First-principles data

Ba2SnTiO6 (space group P4/mmm), -0.8% equibiaxial strain in (001) by PBE -> cell length a 5.757 angstrom, c 4.150 angstrom, ρ_calc 6.488 g cm⁻³, mean nearest-neighbour (NN) spacing 2.188 angstrom, distance from tin to the closest atom in its first coordination shell 2.075 angstrom, longest Sn–neighbour distance in the first coordination sphere 2.091 angstrom
IrCoNi2Si4 (space group Pm), +3% biaxial strain in the (001) plane, other dimensions held by PBE -> D(E) averaged from about 0.2 eV below to about 0.2 eV above EF 0.397 states/eV per atom, elastic strain energy 28.26 meV atom⁻¹, half-trace of the in-plane stress tensor (compression negative) 10.80 GPa
Sn2Ge2P2IBr, sheet by PBE -> hole eff. mass (directional harmonic avg.) 0.508 m_0
Cu4O2SeS (space group P2), -1.5% equibiaxial strain in (001) by PET-OMat-S (machine-learned potential) -> average volume per atom 14.5 A^3/atom
β-Li3N, under biaxial strain of +2.25% in the (10-10) plane, other dimensions fixed by GW (G0W0@PBE) -> calculated energy gap 2.18 eV [measured: unstrained Li3N (P6/mmm): band gap 2.2 eV (300 K)]
HfNI (space group R-3m) by PBE+D3(BJ) -> effective mass of electrons 1.02 m_0
ordered Sn0.2Si0.8C (space group I-4m2) by PBEsol (remark: doubtful) -> relative permittivity εr (electronic contribution, averaged over directions) 7.616
BiSbSe2Te, sheet, +1% biaxial strain in its plane by PET-OMat-S (machine-learned potential) (remark: without LO-TO splitting) -> highest Γ-point phonon frequency 171 cm-1